DFT results

Task: estimate the r²SCAN+rVV10 result for La3P2Te (space group Immm).
Answer: mean Bader basin volume (La) 23.1 Å³, mean Bader basin volume (P) 34.0 Å³ and mean Bader basin volume (Te) 40.1 Å³

Q: What does DFT (r2SCAN) give for In2Pd2RhSnY3 (space group Amm2)?
A: The mean Bader basin volume (Y) is 15.8 Å³, the mean Bader basin volume (Rh) is 22.3 Å³, the mean Bader basin volume (Pd) is 26.4 Å³, the mean Bader basin volume (In) is 23.4 Å³ and the mean Bader basin volume (Sn) is 24.5 Å³.

Q: What does DFT (r2SCAN) give for Ag2EuS4Sn (space group I222)?
A: The mean Bader basin volume (Ag) is 20.9 Å³, the mean Bader basin volume (Eu) is 21.7 Å³, the mean Bader basin volume (Sn) is 17.0 Å³ and the mean Bader basin volume (S) is 27.1 Å³.

Q: What does DFT (r2SCAN) give for AlC6Mn22 (space group Fm-3m)?
A: The mean Bader basin volume (Mn) is 11.0 Å³, the mean Bader basin volume (Al) is 7.6 Å³ and the mean Bader basin volume (C) is 9.7 Å³.